BaSrZnAsSb (space group Pm) by rev-vdW-DF2 → energy of mixing from Ba2ZnAsSb and Sr2ZnAsSb in the P21/m structure 3.775 meV/atom